SiOCH model surface of methylated a-SiO2 (2.8 Si-CH3/nm², 1.4 OH/nm²), reaction PhSH → SPh* + H* (by S-H scission, opening one of the surface's Si-O bonds; PhSH = benzenethiol), lateral cell area: 1.45 nm² by r²SCAN+rVV10 (remark: one patch of a glass that a learned potential made; the slab may have a lower form) => H-O distance of the bond formed in the reaction, in the product geometry 0.96 Å, S-Si distance of the bond formed in the reaction, in the product geometry 2.14 Å